First-principles data

H-covered Si(110) with one adatom bound to each topmost Si, etch step (*Si)(*SiH)2SiI + HI(g) → (*SiH)2SiI2 + *SiH (HI breaking the Si-Si back bond), periodic slab with a lateral area of 1.25 nm² by r²SCAN+rVV10 → length of the new silicon–iodine bond in the reaction product 2.47 Å, length of the new silicon–hydrogen bond in the reaction product 1.50 Å